DFT results

[DFT-PBEsol] CoRuGeSi (P4mm, #99), (110)-oriented surface, 8.8 Å film: mean distance to the nearest neighbour = 2.334 Å, distance between the film's outermost nuclei = 7.017 Å, shortest distance between two atoms = 2.233 Å
[DFT-PBEsol] W2GeSi3 (Amm2), (010) surface, 6.9 Å film: mean distance to the nearest neighbour = 2.536 Å, distance between the film's outermost nuclei = 5.068 Å, shortest distance between two atoms = 2.467 Å